Relaxed structures from a DFT study of the aqueous cleavage of the Sn-O bond of Sn(CH3)2(OH)-OSn(OH)2CH3 (a cluster model of a tin-oxo resist) by HF2⁻; 3 further explicit waters

They can include metastable forms and fragments. Learned potentials proposed many of the starting structures.

The reactants' complex (3 C, 2 F, 19 H, 7 O and 2 Sn atoms, charge -1, singlet), relaxed in B3LYP-D4 in a continuum of water:
33
pbc="F F F"
C -1.235 -2.873 2.164
Sn -0.458 -2.03 0.38
O -1.444 -2.59 -1.267
O 1.469 -2.478 0.062
O -0.53 -0.023 0.3
Sn 0.933 1.298 0.839
C -0.148 3.104 1.188
C 2.292 0.31 2.15
O 1.925 1.475 -0.929
F 0.089 2.59 -2.652
F -0.351 -1.275 -3.308
O -2.988 0.781 1.151
O -1.264 0.734 -2.153
O 2.045 -0.974 -2.19
H -0.62 -2.517 3.001
H -1.188 -3.967 2.084
H -2.274 -2.536 2.277
H -1.048 -2.153 -2.066
H 1.771 -1.991 -0.746
H -0.75 2.988 2.1
H 0.564 3.933 1.306
H -0.802 3.282 0.323
H 1.718 -0.362 2.803
H 2.826 1.058 2.753
H 3 -0.269 1.542
H 1.373 1.977 -1.569
H -1.05 0.476 -1.208
H -2.09 0.505 0.838
H -3.453 1.05 0.346
H -0.578 1.697 -2.42
H -0.916 -0.062 -2.696
H 2.012 -0.082 -1.762
H 1.169 -1.077 -2.642

The products' complex (3 C, 2 F, 19 H, 7 O and 2 Sn atoms, charge -1, singlet), relaxed in B3LYP-D4 in a continuum of water:
33
pbc="F F F"
C 0.956 3.858 -2.294
Sn 1.264 2.201 -1.01
O 2.81 2.44 0.247
O 1.624 0.492 -1.989
O -0.312 1.844 0.184
Sn -0.14 -2.079 0.599
C -1.075 -1.754 -1.289
C 0.713 -3.771 1.578
O 0.071 -0.349 1.702
F 1.79 -1.519 -0.217
F -2.004 -2.254 1.627
O 2.772 0.072 1.741
O -2.783 1.489 -0.772
O -3.895 -0.478 0.916
H 0.772 4.745 -1.673
H 0.085 3.643 -2.928
H 1.857 3.993 -2.907
H 2.875 1.643 0.828
H 1.695 -0.264 -1.357
H -1.222 -0.673 -1.412
H -0.424 -2.135 -2.087
H -2.044 -2.27 -1.306
H 1.252 -3.413 2.467
H -0.085 -4.463 1.877
H 1.414 -4.269 0.895
H -3.182 -1.112 1.161
H -3.26 2.317 -0.614
H 1.819 0.065 1.992
H 2.739 -0.545 0.979
H -0.168 1.041 0.758
H -3.468 0.187 0.332
H -0.589 -0.34 2.413
H -1.857 1.658 -0.441

An intermediate (3 C, 2 F, 19 H, 7 O and 2 Sn atoms, charge -1, singlet), relaxed in B3LYP-D4 in a continuum of water:
33
pbc="F F F"
C -1.349 -2.908 0.631
Sn 0.484 -1.828 0.611
O 1.976 -2.081 1.941
O 1.49 -2.863 -0.863
O 0.717 -0.024 -0.196
Sn -0.72 1.236 -0.854
C 0.059 3.189 -1.2
C -2.659 0.346 -0.934
O 0.175 -2.033 -3.175
F -0.263 0.604 -2.84
F -1.018 1.735 1.296
O 2.914 1.242 0.559
O 1.292 2.8 2.254
O -0.432 -0.499 2.469
H -2.171 -2.189 0.525
H -1.426 -3.441 1.588
H -1.338 -3.616 -0.208
H 1.777 -1.587 2.752
H 2.412 -2.574 -0.945
H -0.171 3.492 -2.231
H 1.148 3.151 -1.056
H -0.386 3.895 -0.486
H -2.57 -0.622 -1.446
H -3.335 1.004 -1.498
H -3.039 0.202 0.086
H 0.671 -2.331 -2.376
H -0.721 0.379 2.091
H 1.937 2.314 1.695
H 3.209 1.76 -0.204
H 2.107 0.743 0.236
H 0.424 2.465 1.939
H 0.028 -1.069 -3.038
H -1.222 -0.89 2.873

An intermediate (3 C, 2 F, 19 H, 7 O and 2 Sn atoms, charge -1, singlet), relaxed in B3LYP-D4 in a continuum of water:
33
pbc="F F F"
C 1.051 -2.443 2.238
Sn -0.631 -2.198 0.945
O -1.43 -4.121 0.917
O -2.46 -1.583 1.492
O -0.131 -0.011 0.696
Sn -1.191 1.517 -0.214
C -0.683 3.412 0.615
C -2.475 0.744 -1.728
O 2.655 2.733 -0.542
F 0.469 1.692 -1.617
F -2.629 1.099 1.299
O 2.623 0.069 0.362
O 1.606 -0.714 -2.132
O -0.392 -2.206 -1.082
H 1.955 -2.49 1.615
H 0.924 -3.379 2.798
H 1.108 -1.585 2.921
H -0.723 -4.781 0.87
H -2.543 -0.603 1.483
H -0.458 4.114 -0.198
H 0.207 3.276 1.247
H -1.522 3.779 1.221
H -2.804 -0.254 -1.41
H -1.93 0.684 -2.678
H -3.345 1.408 -1.829
H 3.315 2.871 -1.237
H 0.898 -1.318 -1.79
H 2.449 -0.333 -0.519
H 2.786 1.014 0.148
H 0.851 0.091 0.622
H 1.193 0.176 -2.066
H 1.84 2.429 -1.014
H -0.587 -3.089 -1.433

An intermediate (3 C, 2 F, 19 H, 7 O and 2 Sn atoms, charge -1, singlet), relaxed in B3LYP-D4 in a continuum of water:
33
pbc="F F F"
C 3.16 -2.003 0.172
Sn 1.349 -1.237 0.97
O 0.293 -2.629 1.955
O 1.61 0.27 2.257
O 0.053 -0.564 -0.4
Sn -0.037 1.325 -1.161
C 1.23 2.744 -0.2
C -1.644 1.439 -2.555
O -1.68 1.664 0.537
F 1.419 0.81 -2.6
F -0.765 1.229 2.843
O -2.517 -1.093 0.169
O 0.685 -1.823 -2.805
O -1.91 -1.153 2.895
H 3.827 -2.268 1.003
H 3.611 -1.222 -0.454
H 2.92 -2.889 -0.431
H -2.333 0.948 0.431
H 0.728 0.662 2.504
H 2.2 2.264 -0.017
H 0.777 3.061 0.748
H 1.358 3.606 -0.87
H -2.282 0.556 -2.411
H -1.239 1.453 -3.575
H -2.224 2.352 -2.362
H -0.489 -2.192 2.371
H -2.28 -1.19 1.986
H -2.901 -1.79 -0.382
H -1.559 -1.021 -0.097
H 0.343 -1.62 -1.906
H 1.091 -0.959 -3.025
H -1.304 1.526 1.472
H -1.489 -0.254 2.939

An intermediate (3 C, 2 F, 19 H, 7 O and 2 Sn atoms, charge -1, singlet), relaxed in B3LYP-D4 in a continuum of water:
33
pbc="F F F"
C 2 -2.043 0.917
Sn 0.572 -1.585 -0.594
O 1.939 -0.907 -2.046
O -0.284 -2.81 -1.935
O -0.457 0.128 -0.57
Sn 0.157 1.91 0.111
C 1.692 1.768 1.586
C -0.666 3.516 -1.02
O 1.817 1.681 -1.656
F -1.398 1.867 1.542
F -2.793 -3.02 -0.938
O -1.089 -2.422 0.816
O -1.944 -0.511 2.537
O -3.036 -0.374 -1.267
H 1.583 -1.742 1.886
H 2.923 -1.489 0.7
H 2.189 -3.125 0.903
H 1.6 -1.061 -2.941
H -1.225 -2.977 -1.679
H 1.496 0.865 2.181
H 2.673 1.693 1.098
H 1.655 2.656 2.232
H -1.418 4.038 -0.414
H -1.133 3.093 -1.922
H 0.14 4.205 -1.305
H -1.468 -0.569 3.379
H -1.867 -2.68 0.221
H -1.415 -1.722 1.443
H 1.941 0.694 -1.853
H -1.733 0.391 2.182
H 2.691 2.013 -1.4
H -2.112 -0.121 -1.015
H -3.029 -1.359 -1.178

An intermediate (3 C, 2 F, 19 H, 7 O and 2 Sn atoms, charge -1, singlet), relaxed in B3LYP-D4 in a continuum of water:
33
pbc="F F F"
C 2.658 -1.47 1.732
Sn 0.53 -1.361 1.661
O 0.117 -3.114 2.695
O -0.664 -0.336 2.913
O 0.656 0.515 0.463
Sn -0.767 1.954 0.021
C 0.176 3.795 -0.474
C -2.745 1.174 -0.032
O -0.354 1.215 -2.165
F 2.02 0.401 -1.749
F -0.806 2.258 2.104
O -1.654 -1.149 -2.232
O 1.622 -2.206 -1.921
O -0.472 -2.071 0.012
H 2.95 -2.402 2.235
H 3.033 -0.599 2.286
H 3.037 -1.452 0.702
H -0.826 -3.197 2.9
H -0.703 0.621 2.697
H 0.112 4.477 0.385
H -0.327 4.23 -1.348
H 1.228 3.583 -0.713
H -2.7 0.13 0.307
H -3.132 1.223 -1.057
H -3.372 1.766 0.647
H 0.613 0.928 -2.155
H 0.887 -2.279 -1.275
H -1.309 -1.725 -2.931
H -1.245 -1.494 -1.393
H 1.276 0.415 -0.316
H 1.826 -1.236 -1.91
H -0.859 0.366 -2.294
H -0.805 -2.961 0.207

The products' complex (3 C, 2 F, 19 H, 7 O and 2 Sn atoms, charge -1, singlet), relaxed in B3LYP-D4 in a continuum of water:
33
pbc="F F F"
C 1.353 4.039 -0.811
Sn 0.382 2.168 -1.1
O 1.232 1.604 1.11
O 1.399 0.551 -1.727
O -1.358 1.642 -0.22
Sn -0.638 -2.044 0.514
C -1.106 -1.849 -1.558
C -0.148 -3.715 1.744
O -0.559 -0.292 1.596
F 1.432 -1.567 0.085
F -2.706 -2.032 1.049
O -0.498 2.539 -2.921
O 3.408 -0.083 1.011
O -3.766 0.128 -0.244
H 2.405 3.847 -0.561
H 0.858 4.562 0.018
H 1.274 4.623 -1.737
H 2.116 1.162 1.078
H 1.42 -0.164 -1.056
H -1.251 -0.784 -1.781
H -0.275 -2.247 -2.155
H -2.03 -2.405 -1.766
H -0.006 -3.354 2.773
H -0.973 -4.44 1.715
H 0.778 -4.179 1.379
H -3.421 -0.661 0.232
H 3.684 -0.359 1.898
H -1.186 -0.312 2.335
H -1.032 1.786 -3.217
H -1.167 0.997 0.5
H -2.976 0.698 -0.362
H 0.626 0.89 1.449
H 2.728 -0.745 0.731

The reactants' complex (3 C, 2 F, 19 H, 7 O and 2 Sn atoms, charge -1, singlet), relaxed in B3LYP-D4 in a continuum of water:
33
pbc="F F F"
C -1.336 -2.661 2.564
Sn -0.734 -2.049 0.628
O -1.914 -2.581 -0.871
O 1.151 -2.518 0.199
O -0.737 0.01 0.504
Sn 0.613 1.442 1.26
C -0.654 3.14 1.469
C 1.723 0.332 2.692
O 1.775 1.643 -0.371
F 0.306 2.221 -2.446
F -1.652 -1.179 -3.021
O 0.695 -0.138 -3.617
O -1.801 0.982 -1.586
O 2.353 -0.774 -1.503
H -0.727 -2.102 3.286
H -1.159 -3.741 2.657
H -2.402 -2.427 2.685
H -1.769 -2.048 -1.711
H 1.562 -1.894 -0.458
H -1.383 2.942 2.267
H -0.037 4.014 1.722
H -1.165 3.296 0.509
H 1.015 -0.233 3.314
H 2.308 1.024 3.314
H 2.386 -0.355 2.149
H 1.233 1.939 -1.159
H -1.217 0.386 -0.341
H 0.576 0.776 -3.25
H -0.175 -0.582 -3.437
H -1.032 1.523 -1.93
H -1.823 0.181 -2.182
H 2.229 0.088 -1.028
H 1.79 -0.658 -2.309

The reactants' complex (3 C, 2 F, 19 H, 7 O and 2 Sn atoms, charge -1, singlet), relaxed in B3LYP-D4 in a continuum of water:
33
pbc="F F F"
C -1.1 -0.537 -3.703
Sn 0.102 -0.393 -1.955
O 1.967 0.345 -1.857
O 0.789 -2.347 -1.673
O -0.694 -0.319 -0.127
Sn 0.35 -0.484 1.583
C 2.467 -0.724 1.456
C -1.003 -0.783 3.195
O 0.473 1.71 1.732
F -1.672 2.874 1.999
F 1.495 2.598 -0.42
O -0.487 1.986 -1.933
O -2.564 1.625 -0.112
O 0.215 -2.828 0.877
H -1.106 -1.581 -4.04
H -0.672 0.12 -4.471
H -2.113 -0.205 -3.439
H 1.944 1.181 -1.334
H 0.391 -2.96 -2.31
H 2.791 -1.375 2.281
H 2.71 -1.19 0.493
H 2.946 0.26 1.537
H -2.022 -0.602 2.824
H -0.763 -0.073 3.998
H -0.91 -1.815 3.559
H -0.434 2.204 1.859
H -1.974 0.829 -0.053
H -1.302 2.038 -1.378
H 0.238 2.365 -1.352
H 0.899 2.094 0.896
H -2.299 2.156 0.689
H 0.892 -3.396 1.279
H 0.445 -2.774 -0.102
